Simulation summary

Pd$_{9}$NiSn$_{2}$ [#123], Cd atom occupying a Pd lattice site (Cd$_{\mathrm{Pd}}$) (site 2 of 4), 11.1% Cd / DFT (PBEsol) / unit-cell parameter c: 12.14 Å / average nearest-neighbor distance at the 12-coordinate dopant site: 2.888 Å
β-Pt$_{2}$Si, Al atom occupying a Pt lattice site (Al$_{\mathrm{Pt}}$) (11-fold site), 16.7% Al / DFT (PBEsol) / unit-cell parameter c: 3.312 Å / average nearest-neighbor distance at the 11-coordinate dopant site: 2.719 Å / relative change in volume per atom: 1.258 %
SrMg$_{2}$N$_{2}$ [#99], Cu atom occupying a Mg lattice site (Cu$_{\mathrm{Mg}}$), 25% Cu / r2SCAN meta-GGA / unit-cell parameter c: 5.689 Å / average nearest-neighbor distance at the 4-coordinate dopant site: 2.136 Å / relative change in volume per atom: -1.939 %
scheelite-type BaWO4 [I41/a], Mg substituting for W, 25% Mg / r2SCAN meta-GGA / unit-cell parameter c: 12.71 Å / average nearest-neighbor distance at the 4-coordinate dopant site: 2.014 Å / relative change in volume per atom: -1.065 %